Calculated properties

Formula & Space group & System & Theory & Remark & Result \\
\hline
tetragonal Bi2Pb2O4Te & I4/mmm & orbitals: Bi O Pb Te & r2SCAN+rVV10 & - & exfoliation energy per unit area 25.6 meV/Å²; proportion of bismuth s states at the top of the valence band of a free-standing single layer 0.00 %; Bi p contribution to the monolayer valence band maximum 0.00 %; proportion of oxygen s states at the top of the valence band of a free-standing single layer 0.00 %; O p contribution to the monolayer valence band maximum 0.00 %; proportion of lead s states at the top of the valence band of a free-standing single layer 0.00 % \\
trigonal ThSc2N3 & P-3m1 & - & r2SCAN meta-GGA & - & bulk elastic modulus 184 GPa \\
orthorhombic Pd3Te & Cmcm & - & r2SCAN meta-GGA & - & magnetic moment per atom 0.00 μB/atom \\
CsLuW2O8 & P-3m1 & - & r2SCAN meta-GGA & - & D_calc 5.29 g cm⁻³; decomposition energy ΔEd (compound minus competing phases) 13 meV atom⁻¹; cohesive energy 6.37 eV/atom \\
cubic MoTi7N8 & P-43m & - & r2SCAN meta-GGA & - & cohesive energy 6.54 eV/atom; total density of states (TDOS) at EF 0.337 per eV per atom \\
Rb5CoSe4 & Cmc21 & (131) surface & r2SCAN+rVV10 & may be polar & E_surf 0.29 J m-2 \\
Ba2NiNbO6 & R-3m & - & r2SCAN+U & the magnetic order is undecided & maximum local moment m_max 1.65 μB; μ0M 0.09 T; abs(P(EF)) 100 %; ferromagnetic stabilization energy relative to the lowest competing magnetic order 1 meV per magnetic atom \\
rhombohedral Cu7O4 & R-3m & - & r2SCAN meta-GGA & the magnetic order is undecided & magnetic moment per atom 0.08 μB/atom \\
monoclinic RuCa2Cl6 & C2/m & - & r2SCAN meta-GGA & - & shear modulus of elasticity 8 GPa; elastic modulus 20 GPa \\
tetragonal AlZn2PN4 & I-4 & - & r2SCAN meta-GGA & - & shear modulus of elasticity 116 GPa; elastic modulus 293 GPa \\
tetragonal Ga3PtIr3Mn & I41/amd & - & r2SCAN meta-GGA & the magnetic order is undecided & maximum local moment m_max 3.87 μB; μ0M 0.00 T; abs(P(EF)) 0.00 %; ferromagnetic stabilization energy relative to the lowest competing magnetic order -45 meV per magnetic atom \\
orthorhombic NiMo3B3 & Cmcm & (130)-oriented surface & RPBE & - & RPBE ΔE_ads(*H) -0.85 eV; RPBE adsorption energy of OH -1.17 eV; RPBE-calculated ΔE_ads(H) − ΔE_ads(OH) 0.32 eV \\